Sc6Fe2In (space group Immm) | r2SCAN | volume: 21.0 Å³/atom
Rh4GeSb3 (space group Pm) | Ziman's formula (on r²SCAN's electron-phonon coupling, with PBEsol's spin-orbit correction) | r2SCAN phonon-limited temperature coefficient of resistivity α at 300 K with any correction for spin-orbit coupling: 0.355 % per K